MnCuZnP2 (space group P42/nmc) | r2SCAN+rVV10 | total magnetic moment per atom 0.00 μB per atom
SnVO2 (space group P1) | r2SCAN+U+rVV10 | ΔHf -1.90 eV per atom
BaCuFeF6 (space group P21/c) | r2SCAN+U | V/N 14.0 A^3/atom
PaOs3B (space group Pm-3m) | r2SCAN | ΔHf -0.41 eV per atom